Computed values

formula & space group & functional & result \\
\hline
TiCrCuS$_{4}$ & Cm & r2SCAN + SOC & orbital moment μ$_{L}$ of Cr for b-axis magnetisation -0.017 μ_B; orbital contribution to the Cr magnetic moment with spins oriented along [1 0 0.06] -0.018 μ_B \\
CaMnFeC2 & I-4m2 & r2SCAN + SOC & orbital moment of Mn for c-axis magnetisation 0.017 μ_B; orbital moment of Fe for c-axis magnetisation 0.019 μ_B; orbital moment of Mn for a-axis magnetisation 0.016 μ_B \\
Sr6ZnRu2O12 & C2/m & r2SCAN + SOC & orbital contribution to the Ru magnetic moment with spins oriented along [1 0 0.64] -0.012 μ_B; orbital moment μ$_{L}$ of Ru for b-axis magnetisation -0.012 μ_B \\
Pt$_{2}$RhMn & Cmmm & r2SCAN + SOC & orbital moment of Mn for a-axis magnetisation 0.035 μ_B; orbital moment of Rh for a-axis magnetisation 0.008 μ_B; orbital moment μ$_{L}$ of Mn for b-axis magnetisation 0.023 μ_B; orbital moment μ$_{L}$ of Rh for b-axis magnetisation 0.012 μ_B \\
LiMnBr3 & P21/m & r2SCAN + SOC & orbital contribution to the Mn magnetic moment with spins oriented along [−0.55 −0.33 1] 0.014 μ_B; orbital contribution to the Mn magnetic moment with spins oriented along [−0.19 1 0] 0.013 μ_B \\
La2Fe2O5S2 & C2/m & r2SCAN + SOC & orbital moment of Fe for a-axis magnetisation 0.017 μ_B; orbital moment μ$_{L}$ of Fe for b-axis magnetisation 0.017 μ_B \\
InCo$_{2}$Sc$_{3}$ & P4/mmm & r2SCAN + SOC & orbital moment of In for c-axis magnetisation -0.003 μ_B; orbital moment of In for a-axis magnetisation -0.002 μ_B \\
PtNiCrV & Pmmm & r2SCAN + SOC & orbital moment of Ni for c-axis magnetisation -0.008 μ_B; orbital moment of Pt for c-axis magnetisation 0.018 μ_B \\
MnAg$_{2}$SrS$_{4}$ & I$\bar{4}$2m & r2SCAN + SOC & orbital moment of Mn for c-axis magnetisation -0.010 μ_B; orbital moment of Mn for a-axis magnetisation 0.006 μ_B \\
Co$_{15}$Mg$_{2}$La$_{2}$ & R$\bar{3}$m & r2SCAN + SOC & orbital moment of La for c-axis magnetisation -0.022 μ_B; orbital moment of La for a-axis magnetisation -0.024 μ_B \\
GaNi$_{5}$Fe$_{2}$ & Fmmm & r2SCAN + SOC & orbital moment of Fe for c-axis magnetisation 0.056 μ_B; orbital moment of Fe for a-axis magnetisation 0.049 μ_B \\
MnSrGe & P4/nmm & r2SCAN + SOC & orbital moment of Mn for c-axis magnetisation 0.013 μ_B; orbital moment of Mn for a-axis magnetisation 0.010 μ_B \\
Sr4MnTi3O12 & Im-3m & r2SCAN + SOC & m$_{orb}$(Mn) for M ∥ [011] -0.015 μ_B; orbital moment of Mn for a-axis magnetisation -0.015 μ_B \\
Fe$_{4}$LaB & P6/mmm & r2SCAN + SOC & orbital moment of B for c-axis magnetisation -0.002 μ_B; orbital moment of B for a-axis magnetisation -0.002 μ_B \\
FeNiTe$_{2}$ & P$\bar{4}$m2 & r2SCAN + SOC & m$_{orb}$(Fe) for M ∥ [110] 0.110 μ_B \\
Ni$_{6}$CoZr$_{2}$ & C2/m & r2SCAN + SOC & orbital contribution to the Zr magnetic moment with spins oriented along [0.54 0 1] -0.003 μ_B; orbital contribution to the Co magnetic moment with spins oriented along [0.54 0 1] 0.076 μ_B; orbital moment μ$_{L}$ of Zr for b-axis magnetisation -0.009 μ_B \\
MoFe$_{3}$Sr$_{4}$O$_{12}$ & Im$\bar{3}$m & r2SCAN + SOC & orbital moment of Fe for c-axis magnetisation 0.010 μ_B; orbital moment of Fe for a-axis magnetisation 0.016 μ_B \\
PtCo$_{2}$Mo & I$\bar{4}$m2 & r2SCAN + SOC & orbital moment of Pt for c-axis magnetisation 0.004 μ_B; orbital moment of Pt for a-axis magnetisation 0.016 μ_B \\
FeTaB$_{4}$ & P6/mmm & r2SCAN + SOC & orbital moment of Fe for a-axis magnetisation 0.031 μ_B; orbital moment of Fe for c-axis magnetisation 0.055 μ_B \\
Ga$_{2}$CoMn & I4/mmm & r2SCAN + SOC & orbital moment of Mn for c-axis magnetisation 0.018 μ_B; orbital moment of Mn for a-axis magnetisation 0.014 μ_B \\
YMn2Se4 & Cmcm & r2SCAN + SOC & orbital moment of Mn for a-axis magnetisation 0.016 μ_B; orbital moment of Mn for c-axis magnetisation 0.016 μ_B \\
V$_{2}$CrAg$_{2}$S$_{6}$ & C2/m & r2SCAN + SOC & orbital contribution to the Cr magnetic moment with spins oriented along [1 0 0.15] -0.016 μ_B; orbital contribution to the Cr magnetic moment with spins oriented along [0.07 0 1] -0.012 μ_B \\
Ni$_{10}$NbY & Pmmm & r2SCAN + SOC & orbital moment of Y for c-axis magnetisation -0.004 μ_B; orbital moment μ$_{L}$ of Y for b-axis magnetisation -0.003 μ_B \\
Fe5ZnGa2 & I4/mmm & r2SCAN + SOC & orbital moment of Zn for c-axis magnetisation -0.001 μ_B; orbital moment of Ga for c-axis magnetisation 0.000 μ_B; orbital moment of Zn for a-axis magnetisation -0.002 μ_B; orbital moment of Ga for a-axis magnetisation -0.002 μ_B \\
FeCa$_{3}$N$_{3}$ & Cmcm & r2SCAN + SOC & orbital moment of Fe for a-axis magnetisation 0.031 μ_B \\
Mn$_{2}$CaF$_{6}$ & P4$_{2}$/mnm & r2SCAN + SOC & orbital moment of Mn for c-axis magnetisation 0.002 μ_B; orbital moment of Mn for a-axis magnetisation 0.002 μ_B \\
GdGaO3 & R-3c & r2SCAN + SOC & orbital moment of Gd for c-axis magnetisation 0.014 μ_B; orbital moment of Gd for a-axis magnetisation 0.014 μ_B \\
CoMn$_{3}$Sc$_{2}$ & C2/m & r2SCAN + SOC & orbital moment μ$_{L}$ of Co for b-axis magnetisation 0.020 μ_B; m$_{orb}$(Sc) for M ∥ [101] -0.004 μ_B; m$_{orb}$(Co) for M ∥ [101] 0.022 μ_B \\
CoFe$_{3}$B$_{4}$ & Pm & r2SCAN + SOC & orbital contribution to the Co magnetic moment with spins oriented along [1 0 −0.03] 0.002 μ_B \\
Al$_{2}$CuIr$_{2}$FeTi$_{2}$ & P$\bar{4}$m2 & r2SCAN + SOC & orbital moment of Fe for c-axis magnetisation 0.047 μ_B; orbital moment of Fe for a-axis magnetisation 0.041 μ_B \\
InMn$_{3}$C & Pm$\bar{3}$m & r2SCAN + SOC & orbital moment of Mn for c-axis magnetisation 0.009 μ_B; orbital moment of C for c-axis magnetisation -0.003 μ_B; orbital moment of Mn for a-axis magnetisation 0.009 μ_B; orbital moment of C for a-axis magnetisation 0.000 μ_B \\
ZrCo2Al5 & I4/mmm & r2SCAN + SOC & orbital moment of Co for c-axis magnetisation 0.008 μ_B; orbital moment of Co for a-axis magnetisation 0.009 μ_B \\